HSE gives Mg3Te2Se (Cc) a computed band gap of 3.20 eV.
DD-r²SCANH with spin-orbit coupling predicts that AuIn5Se4S4 (Cmm2) has a computed band gap of 1.34 eV.
HSE predicts that SrTi(PO4)2 (C2/c) has a computed band gap of 4.61 eV. As measured, SrTi(PO4)2 (phase not stated) has an optical gap of 3.6 eV (UV absorption edge, UV-Vis absorption).
r²SCAN gives La2Cu2Tl (Cmmm) a computed band gap of 0.00 eV.
DD-RSH-CAM with spin-orbit coupling predicts that delafossite YCuO2 (R-3m) has a computed band gap of 4.98 eV. When YCuO2 (phase not stated) is measured, the optical gap is 3.5 eV.
DD-r²SCANH with spin-orbit coupling gives AgMgGaTe3 (I-42d) a computed band gap of 1.71 eV.
r²SCAN predicts that BiIn4Te3 (I4/mmm) has a computed band gap of 0.00 eV.
HSE predicts that Rb6MgCl8 (Fm-3m) has a computed band gap of 5.81 eV.
HSE gives Sn3SbTe2 (Pnma) a computed band gap of 0.00 eV.
r²SCAN gives Ti2NbCo3 (Imma) a computed band gap of 0.00 eV.
TASK gives ZrSn2O6 (P42/mnm) a computed band gap of 4.16 eV.
r²SCAN gives L21 ScNi2Al a computed band gap of 0.00 eV.
HSE gives Ag2AlBSe4 (I-4) a computed band gap of 2.36 eV.
an optimally tuned hybrid with spin-orbit coupling predicts that GeSi2O6 (C2) has a computed band gap of 8.82 eV.
HSE gives Sr6La2Al5Ta3O24 (R-3m) a computed band gap of 5.10 eV.
r²SCANh predicts that ecandrewsite (zinc metatitanate) has a computed band gap of 4.46 eV. In experiments on it, the band gap is 3.1 eV.
GW (G0W0@r²SCAN) predicts that Li3GaSiO5 (Pna21) (start: r²SCAN) has a computed band gap of 7.34 eV.
r²SCAN predicts that Ca2MnO4 (dicalcium manganate) (I41/acd) has a computed band gap of 1.49 eV.
r²SCAN gives Ni14AlSn (P4/mmm) a computed band gap of 0.00 eV.
HSE predicts that GeW2O8 (P2/c) has a computed band gap of 4.24 eV.
HSE predicts that PbSiO4 (P3121) has a computed band gap of 3.02 eV.
HSE gives Hg3In2Se6 (R3) a computed band gap of 0.95 eV.
HSEsol predicts that AlAs (aluminum arsenide) has a computed band gap of 1.99 eV. Experimentally, it has a band gap of 2.16 eV (approximate).
r²SCAN gives Li2CaGeO4 (lithium calcium germanate) (I-42m) a computed band gap of 5.09 eV.